Calculated properties

[ωB97M-V//r2SCAN+rVV10] AlN(0001) with 0.75 ML NH2 + 0.25 ML NH3 on the surface Al atoms, reaction N-H* + Hf(MeCp)2Me2 → N-Hf(MeCp)2Me* + CH4 (with that N pulled off the surface in the product's settled form, so that the unit has no bond to the surface; Hf(MeCp)2Me2 = dimethylbis(methylcyclopentadienyl)hafnium), 1.00 nm² cell (remark: not checked against measurements; a product has no bond to the surface, and might desorb; the polar slab has an unscreened field): E(adsorbed products) − E(separated reactants) = -0.34 eV, reaction energy between isolated reactants and isolated products = -0.08 eV, ΔE_r for non-interacting reactants going to non-interacting products, with the surface annealed = -0.13 eV, gaseous product desorption energy = 0.27 eV
[r2SCAN+rVV10 on rev-vdW-DF2 geometries] uncoated Cu2O(111) substrate, ordered monolayer of the alcohol C4H10O (R-OH → RO* + H*, R = butyl, H* on a surface anion), 3.23 molecules per nm², 1 per cell (remark: this kind of calculation missed its lab check; such changes were mostly too negative; a non-stoichiometric surface may be more stable; protons moved, so the layer isn't quite the equation's product; includes a rearrangement of the surface): coating-induced vacuum level shift without band bending = -1.93 eV
[PBEsol on r2SCAN+rVV10 geometries] Pca2_1 ZrO2 (001) slab in vacuum (6 cation layers), polar axis c, with 1 × (O replaced by NH) on each face per 27 Å² cell, faces named by its polarization as cut (remark: not checked against measurements): E_rel of the parent crystal (reference: bulk monoclinic P21/c) = 52.3 meV per cation
[DFT-PBEsol] MgO:Be (rock salt, 1 Be_Mg in 16 f.u.), (111) film at -1% biaxial strain, space group Cm (remark: not checked against measurements): frequency of the lowest optical mode at Γ in the 32-atom cell without LO-TO splitting = 197 cm-1, highest zone-centre optical phonon frequency in the 32-atom cell without LO-TO splitting = 687 cm-1
[DFT-r2SCAN] amorphous phase of In-Ga-Zn-O with 3:2:1 cation stoichiometry, In atom (with a share of the trapped electrons; neighbours O at 2.10, 2.13, 2.35 and 2.41 Å; nearest metal In at 2.89 Å; 2.85 Å from the defect) at interstitial H (charge -1; as a hydroxyl; nearest metals Zn at 2.3 Å, In at 2.5 Å, Ga at 2.6 Å, In at 2.8 Å and In at 3.4 Å) (remark: not checked against measurements; a learned potential made the glass; it may ionize in a larger cell; metals trap two of the electrons, and in HSE06 such forms are almost never as stable as charge +1; without the cell's charged background, about 0.2 eV higher per unit of positive charge; with the core hole its sign may differ): initial-state In 1s core-level binding energy shift relative to the In average in the defect-free film = -0.06 eV, defect-induced initial-state shift in the In 1s binding energy of the same atom = 0.34 eV
[DFT-PBEsol] MgO in Fm-3m, interstitial F, in the lowest form on its migration path (remark: not checked against measurements): relaxation volume (charge state -1, electron reservoir at the VBM) = 19.3 Å3, V_rel (q = -1, E_F = CBM) = 9.5 Å3
[B3LYP-D4/C-PCM with no outer waters] aqueous-phase [Ru(NH2OH)(OH)(H2O)4]+, octahedral, singlet, ligand bound by 1 amine N, protonated at O on N; ligand, in any protonation state: hydroxylamine: O–H bond length for the most positively charged H = 0.971 angstrom, E_ZPE = 411.4 kJ/mol, ruthenium coordination number (CN) = 6
[r2SCAN+rVV10 with HSE06 band edges] monoclinic As2Se3, Br atom occupying a Se lattice site (Br_Se), on the 4e site with 2 As neighbours at a mean 2.43 Å (remark: such peaks were too low in GaN; this method missed its lab check on levels): peak photon energy emitted if hole capture by the 0 charge state is radiative = 0.62 eV